Calculated properties

crystal; space group; system; method; remark; surface energy [J/m²]
orthorhombic K2NaFeO3; #67; (111) facet; r2SCAN; may be polar; 0.67
C15 CsBi2; -; (110) facet; r2SCAN+rVV10; -; 0.36